| crystal | symmetry | theory | remark | result |
|---|---|---|---|---|
| monoclinic Ga$_3$AlN$_4$ | C2/m | SevenNet-l3i5 (machine-learned potential) | - | polycrystalline shear modulus in the Voigt-Reuss-Hill approximation 95.59 GPa; isotropic Young's modulus in the Voigt–Reuss–Hill (VRH) scheme 250.8 GPa; ν$_{VRH}$ 0.312; longitudinal acoustic velocity (polycrystalline average) 7.376 km/s; v$_t$ (polycrystal) 3.856 km/s; Θ$_D$ (elastic) 607.8 K |
| GaAl3Sb2As2 | Amm2 | PET-OMat-S (machine-learned potential) | - | polycrystalline shear modulus in the Voigt-Reuss-Hill approximation 32.89 GPa; isotropic Young's modulus in the Voigt–Reuss–Hill (VRH) scheme 82.36 GPa; Γ-point frequency of the computational cell's topmost phonon branch 340.2 cm^-1; E$_{mix}$ (ref. GaAl$_3$As$_4$ and GaAl$_3$Sb$_4$, both Amm2) 29.18 meV per atom; ν$_{VRH}$ 0.252; empirical Vickers hardness estimate 4.966 GPa |
| monoclinic Sn$_4$S$_5$Te$_2$Se | Cm | SevenNet-l3i5 (machine-learned potential) | - | polycrystalline shear modulus in the Voigt-Reuss-Hill approximation 13.01 GPa; isotropic Young's modulus in the Voigt–Reuss–Hill (VRH) scheme 33.83 GPa; Γ-point frequency of the computational cell's topmost phonon branch 276.2 cm^-1; E$_{mix}$ (ref. Sn$_4$S$_5$Se$_3$ and Sn$_4$S$_5$Te$_3$, both Cm) 5.759 meV per atom |
| Ru4Co3 | R-3m | SevenNet-l3i5 (machine-learned potential) | - | polycrystalline shear modulus in the Voigt-Reuss-Hill approximation 92.04 GPa; isotropic Young's modulus in the Voigt–Reuss–Hill (VRH) scheme 246.8 GPa; elastic modulus C$_{11}$ 449.9 GPa; elastic modulus C$_{12}$ 254.4 GPa; elastic modulus C$_{13}$ 117.7 GPa; elastic modulus C$_{33}$ 460.1 GPa |
| monoclinic Se$_5$S | C2 | MACE-MPA-0+D3(BJ) (machine-learned potential) | doubtful: it relaxed to a cell whose proportions differ from the given one's by over 8% | polycrystalline shear modulus in the Voigt-Reuss-Hill approximation 6.57 GPa; isotropic Young's modulus in the Voigt–Reuss–Hill (VRH) scheme 17.69 GPa; Γ-point frequency of the computational cell's topmost phonon branch 285.1 cm^-1; ΔH$_{mix}$ from the P3121 end members Se and S 14.24 meV per atom; ν$_{VRH}$ 0.346 |
| WIrRu2O8 | P2/m | PET-OMat-S (machine-learned potential) | - | polycrystalline shear modulus in the Voigt-Reuss-Hill approximation 97.25 GPa; isotropic Young's modulus in the Voigt–Reuss–Hill (VRH) scheme 257.3 GPa; Γ-point frequency of the computational cell's topmost phonon branch 750.1 cm^-1; E$_{mix}$ (ref. WRu$_3$O$_8$ and WIr$_3$O$_8$, both P2/m) -0.761 meV per atom |
| cubic Ca$_4$TeSe$_3$ | Pm$\bar{3}$m | GGA-PBEsol | - | polycrystalline shear modulus in the Voigt-Reuss-Hill approximation 31.44 GPa; isotropic Young's modulus in the Voigt–Reuss–Hill (VRH) scheme 77.45 GPa; E$_{mix}$ (ref. CaTe and CaSe, both Fm$\bar{3}$m) 36.39 meV per atom; ν$_{VRH}$ 0.232; longitudinal acoustic velocity (polycrystalline average) 4.719 km/s; v$_t$ (polycrystal) 2.788 km/s |
| triclinic ZnInAl$_3$ | P$\bar{1}$ | MACE-MPA-0 (machine-learned potential) | - | polycrystalline shear modulus in the Voigt-Reuss-Hill approximation 12.54 GPa; isotropic Young's modulus in the Voigt–Reuss–Hill (VRH) scheme 34.92 GPa; Γ-point frequency of the computational cell's topmost phonon branch 295.4 cm^-1; ν$_{VRH}$ 0.393; longitudinal acoustic velocity (polycrystalline average) 3.912 km/s; v$_t$ (polycrystal) 1.645 km/s |